Crystal	Symmetry	Method	Result	experiment
intermetallic CrFeCoNi	Pmm2	DFT-PBEsol	density 8.912 g/cm³; mean distance to the nearest neighbour 2.411 Å; lattice constant a 2.445 Å; lattice constant b 3.510 Å; lattice constant c 4.894 Å; mean distance from the Cr site to its 12 nearest neighbours 2.456 Å	CrFeCoNi (fcc, Fm-3m): density = 8.229 g/cm³ (polycrystal)
vacancy-ordered double perovskite dipotassium hexabromoplatinate	Fm-3m	DFT-PBE	density 4.231 g/cm³; mean distance to the nearest neighbour 2.776 Å; lattice constant a 10.57 Å; mean distance from the Br site to its first shell of neighbours 2.501 Å	density = 4.66 g/cm³ (297 K), a = 10.38 Å (K2PtCl6 type (J1_1))